compound & case & method & remark & isotropic component of the boron-11 hyperfine interaction [MHz] & axial part b of the boron-11 hyperfine tensor (where A∥ = a + 2b) [MHz] & site spin magnetisation (Voronoi-cell integration) [electrons] \\
\hline
zinc-blende boron nitride & B-on-N antisite (B$_\text{N}$), charge +3, spin 1/2, about C1 symmetry, nucleus: B with 3 N at 1.48 to 1.60 Å and 1 B at 1.67 Å, 1.67 Å from the atom with the most spin & DD-PBE0 on HSE06 geometries & this charge is never the stable one & 36.1 & 12.4 & 0.126 \\